DFT results

Within DFT-r2SCAN, the (1-10) surface of AlMo6S8 in P1 is found to have a surface energy σ of 0.53 J/m².

Within r2SCAN+rVV10, the (0001) surface of Pt2In3 in P-3m1 is found to have a surface energy σ of 1.26 J/m².

a (10-10)-oriented AlF6La surface in R-3, No. 148 was studied in r2SCAN+rVV10, where its surface energy σ equals 0.76 J/m².

Within r2SCAN+rVV10, a (01-12)-oriented B6Ba2MgO12 surface in R-3, No. 148 is found to have a surface energy σ of 0.79 J/m².